formula; space group; method; remark; energy of mixing from Rb2Li2SiO4 and Cs2Li2SiO4 in the P-1 structure [meV/atom]
triclinic ordered Cs0.5Rb1.5Li2SiO4; P1, triclinic; HSE06; doubtful: it includes the strain energy of another functional's geometry; -0.103